Simulation summary

ordered GaP0.8As0.2 [I-4m2] by PET-OMAD-S (machine-learned potential) -> second-order elastic constant C44 57.17 GPa, ν (Hill average) 0.256, empirical Vickers hardness estimate 6.614 GPa, isotropic aggregate V_P 5.504 km/s, polycrystalline shear wave velocity 3.151 km/s, Debye temperature derived from elastic moduli 380.2 K
Si2 Ti2 Zr1 [P4/mbm] by PET-OMAD-S (machine-learned potential) -> second-order elastic constant C44 96.56 GPa, ν (Hill average) 0.210, isotropic aggregate V_P 7.130 km/s, polycrystalline shear wave velocity 4.319 km/s, Debye temperature derived from elastic moduli 564.7 K